Calculated properties

| crystal | space group | functional | result |
|---|---|---|---|
| Pb2Rb2O3 | I213, No. 199 | DFT (r2SCAN) | electron DOS mass mde 2.6 m0; NC (300 K) 1.1e+20 cm^-3; CB1–CB2 separation 0.00 eV; effective mass of holes 0.40 m0; m*_DOS,h 0.38 m0; valence-band effective DOS at 300 K 5.9e+18 cm^-3 |
| CuRbCsF4 | Cmcm, No. 63 | DFT (r2SCAN) | hole mass parallel to the c-axis 1.2 m0; hole eff. mass (a direction) 1.2 m0 |
| InSrI2Br | Cmcm, No. 63 | r2SCAN+rVV10 | m*_DOS,h 1.4 m0; valence-band effective DOS at 300 K 4.3e+19 cm^-3; splitting of the top two valence bands 0.31 eV |
| Sr3InTi2O9 | P-3m1 | DFT (r2SCAN) | T_ord (mean field) 114 K; paramagnetic Curie temperature θp 114 K; spin wave (SW) bandwidth WSW 716 meV |